Calculated properties

| Crystal | Space group | Case | Functional | Remark | Result | experimental value |
|---|---|---|---|---|---|---|
| BiTe$_{2}$ | No. 164 | - | DFT-r2SCAN | - | volume 33.9 Å³/atom | - |
| minium (red lead) | - | start: r²SCAN | GW (G₀W₀@r2SCAN) | - | computed band gap 2.60 eV | band gap 2.1 eV (n-type) |
| (010)-oriented GaLa$_{2}$N$_{3}$ surface | No. 15 | against: GaN | HSE06, as a correction to r2SCAN+rVV10 | about 1.5 eV more on a face of like energy | ionisation energy by HSE06 2.73 eV; electron affinity by HSE06 0.10 eV | - |
| (11$\bar{2}$0)-oriented Pt$_{3}$Te$_{8}$ surface | No. 148 | - | r2SCAN+rVV10 | - | surface energy 0.49 J/m2 | - |
| NiLaGe$_{3}$ | No. 107 | - | DFT-r2SCAN | - | bulk modulus 99 GPa | - |
| SrMgSi2S6 | I4/mcm | - | r2SCAN+rVV10 | - | density 2.54 g/cm³; energy above competing phases 91 meV/atom; cohesive energy 4.44 eV/atom | - |
| CH$_{3}$NH$_{3}$InGe$_{2}$Cl$_{6}$ | No. 1 | - | r2SCAN+rVV10 | - | magnetic moment 0.00 μB/atom | - |
| (100)-oriented PtSmSb surface | No. 216 | - | DFT-r2SCAN | - | surface energy 1.11 J/m2 | - |
| Tc$_{3}$Si | No. 12 | - | DFT-PBEsol | - | magnetic moment 0.00 μB/atom | - |
| CoNi3Pt2 | C2/m | - | DFT-r2SCAN | - | shear modulus 92 GPa; Young's modulus 242 GPa | - |
| (101)-oriented D022 vanadium trialuminide surface | - | - | r2SCAN+rVV10 | - | work function 4.42 eV | - |
| CaBe8N6 | I4/mmm | - | DFT-r2SCAN | - | formation energy -1.09 eV/atom | - |
| Be$_{24}$Zn$_{7}$GeTe$_{32}$ | No. 215 | - | r2SCANh | - | computed band gap with spin-orbit coupling 1.66 eV; density 5.17 g/cm³; energy above competing phases 43 meV/atom | - |
| BaSr3Ti2O8 | Amm2 | - | DFT-HSE06 | - | computed least direct gap 3.52 eV; computed band gap with spin-orbit coupling 3.51 eV; density 5.31 g/cm³; energy above competing phases 22 meV/atom | - |
| Cu$_{2}$Ac$_{3}$BaN$_{4}$ | No. 38 | - | DFT-r2SCAN | - | bulk modulus 93 GPa | - |
| Si$_{15}$C$_{12}$N$_{4}$ | No. 217 | - | DFT-r2SCAN | - | bulk modulus 216 GPa | - |